GGA-PBE run on tetragonal AlNi2Sb (P4mm, tetragonal) (remark: without LO-TO splitting) finished: maximum zone-center phonon frequency (no LO-TO splitting) = 311 cm⁻¹